Calculated properties

[Fe(C4H4O6)(OH)(H2O)4]- (solvent: water) (octahedral, quintet, ligand bound by 1 carboxyl O, protonated at alcohol O ×2; ligand, in any protonation state: L-tartrate) was studied in B3LYP-D4/C-PCM with 12 explicit outer waters, where its ⟨r(Fe–O_carboxyl)⟩ equals 2.092 Å, its average Fe–O(hydroxide) bond length equals 1.986 Å, its average Fe–OH₂ bond length equals 2.260 Å, its no. of H-bonds donated to outer H₂O equals 6 and its number of H-bonds accepted from outer-shell waters equals 9.